* Co on the Ti site at the (131) twin boundary in C54 TiSi2, one solute atom per 0.73 nm², with a the shortest axis and c the longest: RPBE (remark: not checked against measurements) segregation energy at the most stable site, relative to a substitutional site in bulk TiSi2 (negative = favorable segregation) -0.68 eV